Simulation summary

r2SCAN+rVV10 with HSE06 band edges run on MgZnSe2 (P-4m2), vanadium-on-Zn substitution, an ordered alloy, in the growth that favours it most, with chemical potentials relative to the elements of -1.16 eV for V and -0.67 eV for Zn (remark: not checked against measurements) finished: defect formation energy at the valence band maximum (q = +2) = -0.45 eV, defect formation energy at the valence band maximum (q = +1) = -0.48 eV, defect formation energy at the valence band maximum (q = 0) = 1.22 eV, defect formation energy at the valence band maximum (q = -1) = 4.57 eV, formation energy ΔEf with the Fermi level at the center of the bandgap = 0.99 eV
r2SCAN with HSE06 band edges run on HfZrO4 (HZO) (Cmmm), Mn at an interstitial site, in the growth that favours it most, with chemical potentials relative to the elements of 0 eV for Mn (remark: a lower state may be missing; not checked against measurements) finished: defect formation energy at the valence band maximum (q = +3) = -7.93 eV, defect formation energy at the valence band maximum (q = +2) = -5.09 eV, defect formation energy at the valence band maximum (q = +1) = -1.30 eV, defect formation energy at the valence band maximum (q = 0) = 3.40 eV, defect formation energy at the valence band maximum (q = -1) = 8.13 eV, defect formation energy at the valence band maximum (q = -2) = 13.01 eV